polar o-HfO₂ with 6.25% of the cations replaced by Ag and 4.69% of the O sites left vacant as compensation, stress-free, one quasi-random Hf30Ag2O61 cell, lowest unconstrained path found for polarization reversal in 32 formula units | r2SCAN+rVV10 | volume per cation site (TS): 33.41 Å3 | computed band gap (at the transition state): 3.06 eV
polar o-Hf₀.₅Zr₀.₅O₂ with 12.5% of the cations replaced by Ga and 3.12% of the O sites left vacant as compensation, (111) film at +2% biaxial strain, one quasi-random Hf14Zr14Ga4O62 cell, uniform polarization reversal with oxygen crossing the cation planes, through Pbcm | r2SCAN+rVV10 (remark: the polar phase is strongly distorted; includes an atom's hop to another site) | volume per cation site (TS): 33.38 Å3 | computed band gap (at the transition state): 4.06 eV
polar orthorhombic (Pca21) HfO2 with Y on 12.5% of the cation sites and compensating vacancies on 3.12% of the O sites, (111) film at +2% biaxial strain, one quasi-random Hf28Y4O62 cell, uniform polarization reversal with oxygen crossing the cation planes, through Pbcm | r2SCAN+rVV10 | volume per cation site (TS): 34.07 Å3 | computed band gap (at the transition state): 3.83 eV
polar orthorhombic (Pca21) HfO2 with C on 1.56% of the anion sites and compensating vacancies on 1.56% of the O sites, stress-free, Hf32CO62 cell, uniform polarization reversal through the tetragonal structure | r2SCAN+rVV10 | volume per cation site (TS): 33.18 Å3 | computed band gap (at the transition state): 3.45 eV
polar Pca2₁ phase of ZrO₂ with 6.25 cat.% Sn, (001) film at 0% biaxial strain, one quasi-random Zr30Sn2O64 cell, uniform polarization reversal through the tetragonal structure | r2SCAN+rVV10 | volume per cation site (TS): 33.99 Å3 | computed band gap (at the transition state): 4.46 eV
wurtzite AlN with Zn on 4.17% of the cation sites and O on 4.17% of the anion sites, stress-free, one quasi-random Al46Zn2N46O2 cell, lowest unconstrained path found for polarization reversal in 48 formula units | r2SCAN+rVV10 | volume per cation site (TS): 21.27 Å3 | c/a ratio in the transition-state geometry: 1.620 | computed band gap (at the transition state): 4.02 eV
cubic zinc-blende GaN with 4.17% of the cations substituted by Zn and 4.17% by Ge, stress-free, one quasi-random Ga44Zn2Ge2N48 cell | r2SCAN+rVV10 | average volume per cation: 22.64 Å3
polar o-ZrO₂ with 6.25% of the cations replaced by Lu and 1.56% of the O sites left vacant as compensation, clamped to the polar phase's (001) plane at +2% biaxial strain, in its own lowest orientation, one quasi-random Zr30Lu2O63 cell | r2SCAN+rVV10 | average volume per cation: 34.87 Å3 | half the trace of the in-plane stress tensor (tensile positive): 5.7 GPa
(Ba, W):Hf₀.₅Zr₀.₅O₂, antipolar orthorhombic Pbca, Ba/(all cations) = 6.25%, W/(all cations) = 6.25%, stress-free, one quasi-random Hf14Zr14Ba2W2O64 cell | r2SCAN+rVV10 | average volume per cation: 34.10 Å3
cubic zinc-blende Al₀.₇₅Sc₀.₂₅N with 4.17% of the cations substituted by Ca and 4.17% by Si, stress-free, one quasi-random Al32Sc12Si2Ca2N48 cell | r2SCAN+rVV10 | average volume per cation: 23.02 Å3
polar orthorhombic (Pca21) ZrO2 with Nd on 6.25% of the cation sites and compensating vacancies on 1.56% of the O sites, (001) film at -2% biaxial strain, one quasi-random Zr30Nd2O63 cell | r2SCAN+rVV10 | average volume per cation: 33.55 Å3 | average anion off-centring along the polar direction, relative to the fluorite sites: 0.291 angstrom | half the trace of the in-plane stress tensor (tensile positive): -8.9 GPa
wurtzite-type Zn₀.₆₇Mg₀.₃₃O containing Ge at 4.17% of cation sites and charge-balancing cation vacancies at 4.17% of cation sites, stress-free, one quasi-random Zn28Mg16Ge2O48 cell | r2SCAN+rVV10 | average volume per cation: 23.38 Å3 | ratio of lattice constants c/a: 1.578 | average internal parameter u: 0.3910